PET-MAD-S 1.6 (machine-learned potential) gives InGa$_4$PSb$_4$ [I$\bar{4}$] (remark: without LO-TO splitting) a highest phonon wavenumber at q = 0 (without LO–TO splitting) of 318 1/cm.